ZrAg2(100) surface in I4/mmm, 8.8 Å thick by HSEsol -> work function Φ 3.96 eV
ScIrGa(001) surface in Pnma, 11.2 Å thick by HSE06 hybrid DFT -> work function Φ 4.42 eV
CeRuSi3(100) surface in I4mm, 4.1 Å thick by GGA-PBEsol -> work function Φ 4.37 eV
HfTeHI in R3m, sheet, 3 layers by DFT-LDA (remark: doubtful) -> work function Φ 2.66 eV